First-principles data

Q: What does PET-MAD, on structures that it relaxed and DFT didn't give for Fe1 Ge1 Sc1(11-21) surface (space group P-62m, #189) (remark: on the FeGe side of (11−21), with the saddle 0.10 eV below the gas)?
A: The activation energy for dissociative chemisorption of CH4(g) (ML potential energies and geometries) is 0.00 eV.